Calculated properties

Compound  Symmetry  Theory  Enthalpy of mixing ΔH$_{mix}$ from the R$\bar{3}$m end members CsIBr$_2$ and RbIBr$_2$ [meV atom⁻¹]
monoclinic CsRb$_2$I$_3$Br$_6$  C2/m, No. 12  DFT (PBEsol)  0.253